Calculated properties

- Cd4ZnS5 in R3m: PBEsol me* 0.12 m_0
- PtZnGe4N4 in P42/mcm: r²SCAN+rVV10 (remark: doubtful: it relaxed to a cell whose proportions differ from the given one's by over 8%) me* 0.70 m_0
- Cd5Hg3S8 in P3m1: r²SCAN+D3(BJ)-ATM+SOC me* 0.10 m_0
- KAgB2O4 in Cm: MVS me* 0.78 m_0
- Ag2HfSeTe2 in Cmc21: HSE06 (remark: doubtful) me* 0.43 m_0
- Ge2PtSe3S3 in Cm: r²SCAN+rVV10 me* 0.45 m_0
- Ba4P2S in Cmce: r²SCAN+D3(BJ)-ATM me* 0.27 m_0
- ZnHfN2 in R-3m: PBEsol (remark: doubtful) me* 0.49 m_0
- BeZnSi2SbP3 in P1: HSE06 (remark: doubtful) me* 0.36 m_0
- LaAgCdSb2 in P3m1: SCAN+rVV10 (remark: doubtful: the gap is so narrow that the bands may be inverted) me* 0.26 m_0
- Sc2O2S in Immm: BLYP (remark: doubtful) me* 0.76 m_0
- MgB2GeN4 in I-42m: PBEsol me* 0.58 m_0
- Cu2InScSe3S in P1: PBEsol me* 0.24 m_0
- CdZrN2 in R-3m: r²SCAN+SOC me* 0.82 m_0
- K2Na2SiCN4 in Cm: PBEsol me* 0.61 m_0
- Mg2CdHgZnS5 in Cm: AM05+U me* 0.20 m_0
- Zn4TaNbN6 in Cm: r²SCAN+D3(BJ)-ATM me* 0.74 m_0
- BaSeBr in Immm: M11-L me* 0.60 m_0
- LiBa2CuO4 in P4/mmm: r2SCAN (remark: doubtful) me* 1.36 m_0
- Sr3In2O5Se in P4/mmm: r2SCAN me* 0.23 m_0
- Na2Li2SnO4 in C2/m: PBEsol+D3(BJ) me* 0.38 m_0
- CaO4Br2 in Ccce: PBEsol+D3(BJ) (remark: doubtful: it relaxed to a cell whose proportions differ from the given one's by over 8%) me* 0.54 m_0
- GaNbO4 in I-4m2: r2SCAN (remark: doubtful) me* 0.57 m_0
- Pb6SSeTe4 in P3m1: LDA me* 0.11 m_0
- Ga3Al2P2Sb3 in R3m: HSE06 me* 0.18 m_0
- HfSnS4 in C2/c: rev-vdW-DF2 me* 0.68 m_0
- Ba3Ga2O6 in I4/mmm: r2SCAN me* 0.39 m_0
- K2PdSe2 in Cmc21: r²SCAN+D3(BJ)-ATM me* 0.66 m_0
- Cd2Zn3S3Se2 in R3m: r²SCAN+D3(BJ) me* 0.15 m_0
- BeZnHgTe3 in Cc: PBEsol me* 0.10 m_0
- Ca4Ta2O9 in P63/m: PBEsol me* 1.27 m_0
- Ba3CaS4 in P4/mmm: LDA (VWN) me* 0.45 m_0